HfUN2 (space group P4/mmm) was studied in HISS, where its V/N equals 12.5 A^3/atom.
Ta4ReMo2Ir (space group Pmmm) was studied in vdW-DF3-opt1 (remark: doubtful: it includes the strain energy of another functional's geometry), where its enthalpy of formation equals -0.38 eV atom⁻¹.
Within DFT-r2SCAN, the (100) VNiSi surface (space group Pnma) (5.9-Å-thick slab) is found to have a D(E) averaged from about 0.2 eV below to about 0.2 eV above EF of 0.679 states/eV per atom.
the (010) HgIn2PbCl4 surface (space group C2/m) (8.7-Å-thick slab) was studied in DFT-r2SCAN, where its surface energy γ equals 0.17 J/m².
A V_As^0 center (site 2 of 4) in Ga2AlAs3 (space group R3) (48-atom simulation cell) was studied in DFT-r2SCAN, where its theoretical largest gap near EF equals 0.663 eV and its theoretical gap between the highest occupied and lowest unoccupied levels equals 0.000 eV.
TiRhAs (space group P-62m) was studied in DFT-PBEsol, where its theoretical bandgap energy equals 0.00 eV.
Ca6Sn2NF (space group Fm-3m) was studied in DFT-HSE06, where its V/N equals 23.7 A^3/atom.
Within r2SCAN+rVV10, a Si_P center in BaNbP2O8 (space group P-3m1) (16.7% Si substitution) is found to have a D(E) averaged from about 0.4 eV below to about 0.4 eV above EF of 0.337 states/eV per atom.
ordered K0.5Rb0.5CdIrCl6 (space group C2) was studied in DFT-HSE06, where its V/N equals 29.5 A^3/atom.
Within DFT-r2SCAN, a Cd_V center in A15 V3Pd (1-in-24 replacement) is found to have a D(E) averaged from about 0.4 eV below to about 0.4 eV above EF of 1.143 states/eV per atom.
Bi substituting for Mo in WMoS2Te2 (space group R3m) (1 in 4) was studied in r2SCAN+rVV10 (remark: doubtful: the moment doesn't fit the electron count, so bands are partly filled on this k-mesh), where its cell spin magnetic moment equals 0.556 μ_B and its largest local magnetic moment (spin contribution) equals 0.084 μ_B.
Within DFT-PBEsol, the (010) CoCrP2 surface (space group P21/m) (9.2-Å-thick slab) is found to have a net magnetic moment μ of 0.15 μ_B/atom.
the (100) Pd2CuIn surface (space group I4/mmm) (10.1-Å-thick slab) was studied in optB88-vdW (remark: doubtful: it includes the strain energy of another functional's geometry), where its surface energy γ equals 1.41 J/m².
Within HISS, the (110) surface of SrCa3Zn2 (space group P4mm) (5.3 Å film) (remark: doubtful) is found to have a D(E) averaged from about 0.2 eV below to about 0.2 eV above EF of 0.904 states/eV per atom.
The (11-20) surface of CoAg2Cu3 (space group P-3m1) (8.0 Å film) was studied in HSE12s (remark: doubtful: the cells may be in different spin or electronic states, so their differences needn't come from the stated change), where its D(E) averaged from about 0.2 eV below to about 0.2 eV above EF equals 0.291 states/eV per atom, its spin polarization around the Fermi energy equals 0.20 % and its largest local magnetic moment (spin contribution) equals 2.604 μ_B.
Within DFT-HSE06, a Ga_Si center (site 2 of 3) in Si7CGe6 (space group R3) (1-in-14 replacement) (remark: doubtful: it includes the strain energy of another functional's geometry) is found to have an energy of substitution of 0.53 eV.
Within r2SCAN+rVV10, a neutral Mg interstitial in MgSn3Zn2O6 (space group Pmm2) (24-atom cell, from the pure elements) (remark: doubtful: it includes the strain energy of another functional's geometry) is found to have a defect formation enthalpy ΔHf of -0.29 eV.
Within DFT-r2SCAN, a neutral Si-on-Ni antisite (13-fold site) in Ni2Si (space group Pmmn) (36-atom cell) is found to have an average outward breathing displacement of the defect's nearest neighbours of -0.006 angstrom and a largest displacement of a host atom of 0.159 angstrom.
Within optB86b-vdW, the (110) YTaN2O surface (space group Pmc21) (12.5-Å-thick slab) is found to have an ionization potential of 5.97 eV.
the (001) CuSbS2 surface (space group C2/c) (5.3-Å-thick slab) was studied in DFT (LDA), where its conduction band minimum below the vacuum level equals 4.67 eV. Measurements on CuSbS2 (Pnma) find an electron affinity of 3.43 eV (XPS).
Within r2SCAN+SOC, the (110) La5AgIn4 surface (space group P4/mmm) (7.8-Å-thick slab) is found to have a D(E) averaged from about 0.2 eV below to about 0.2 eV above EF of 1.178 states/eV per atom.
The (111) surface of Rb2PoBr6 (space group Fm-3m) (6.2 Å film) was studied in TASK, where its theoretical bandgap energy equals 3.76 eV.
Re substituting for Pd in Pd (space group Fm-3m) (1 in 27) was studied in DFT (LDA) (remark: doubtful: it includes the strain energy of another functional's geometry), where its energy of substitution equals -0.29 eV.
Within vdW-DF3-opt2, D022 MoNi3 is found to have a D(E) averaged from about 0.2 eV below to about 0.2 eV above EF of 0.762 states/eV per atom and a Fermi-surface average of vF of 3.082 10⁵ m/s.
Within DFT-PBEsol, MgAg3ZnGa (space group P21/m) is found to have a D(E) averaged from about 0.4 eV below to about 0.4 eV above EF of 0.272 states/eV per atom.
the (101) tetragonal NaAlH4 surface (4.5-Å-thick slab) was studied in GW (G0W0@PBEsol) (remark: doubtful), where its theoretical lowest direct band-gap energy E_dir equals 8.460 eV.
the (110) ordered Hf0.8Zr0.2C surface (space group I4/mmm) (4.6-Å-thick slab) was studied in HSE12s, where its D(E) averaged from about 0.2 eV below to about 0.2 eV above EF equals 0.051 states/eV per atom.
Within SevenNet-l3i5 (machine-learned potential), a V_In^0 center (site 1 of 2) in Zn3In2Ge3N8 (space group Cmm2) (relative to the pure elements, supercell of 32 atoms) (remark: doubtful: the cell, or its vacuum, may be too small for this result) is found to have a defect formation enthalpy ΔHf of 1.76 eV.
Ru2PtCoAl4 (space group P4/mmm) was studied in DFT-r2SCAN, where its unit cell dimension a equals 4.215 angstrom and its lattice constant c equals 5.879 angstrom.
A Ge_Si^0 center in ordered LaRuGe0.5Si0.5 (space group P4mm) (24-atom simulation cell) was studied in DFT-PBEsol, where its D(E) averaged from about 0.4 eV below to about 0.4 eV above EF equals 0.701 states/eV per atom.
ScTa6Nb2 (space group Immm) was studied in DFT-PBEsol, where its V/N equals 18.0 A^3/atom.
Within HSEsol, a Cd_i^0 center in Cd3Hg3S5Te (space group P3m1) (36-atom simulation cell) is found to have a theoretical largest gap near EF of 0.487 eV and a theoretical gap between the highest occupied and lowest unoccupied levels of 0.487 eV.